Calculated properties

crystal	space group	case	theory	remark	result
Br2I4K2Nb	I4/mmm, no. 139	-	r2SCAN	-	density of states N(E) averaged over approximately EF ± 0.2 eV 0.774 states/eV per atom
S3SeSnV	P3m1, no. 156	-	rVV10	-	formation energy per atom -0.43 eV per atom
FePt6Au	P4/mmm	-	EAM (force field)	-	bulk modulus K 261 GPa
ordered Mg0.5Cd0.5CN2	R-3m, no. 166	-	PET-OMat-S (machine-learned potential)	without LO-TO splitting	highest optical phonon frequency at Γ 2257 cm-1
ordered MgSe0.5Te0.5	P-4m2, no. 115	-	PBEsol	-	cell volume per atom 29.6 Å^3/atom
barium ruthenium nitride (BaRuN3)	Cmcm, no. 63	-	r2SCAN	-	ρ_calc 5.818 g/cc; nearest-neighbor distance averaged over all atoms 1.802 Å; unit-cell parameter a 4.157 Å; unit cell dimension b 13.23 Å; unit-cell edge length c 5.821 Å; mean distance d_avg of the 2 nearest atoms from the Ba site 2.805 Å
lead magnesium selenide (PbMgSe2)	Pmmn, no. 59	-	HSE12s	-	computed VBM–CBM gap 1.53 eV
rubidium vanadium bromide (Rb2VBr5)	I4mm, no. 107	uniaxial strain ε = -2.4% along [001]	r2SCAN	-	total magnetic moment per atom 0.25 μB/atom
U3ReO12	Im-3m	-	PBEsol	-	unit-cell parameter a 8.106 Å; ρ_calc 6.812 g/cc; nearest-neighbor distance averaged over all atoms 1.976 Å
calcium cobalt nickel germanide (CaCoNiGe2)	I-4m2, no. 119	-1% (001) biaxial strain	LDA	doubtful	cell volume per atom 15.2 Å^3/atom
CuNbO3	C2/m	+1.5% uniaxial strain along [001], other dimensions held	r2SCAN	doubtful	harmonic average of the effective mass of holes over crystal directions 4.588 m_e
arsenopyrite-type iridium dinitride	-	uniaxial strain ε = -1% along [010]	HSE06	-	effective mass of electrons 1.43 m_e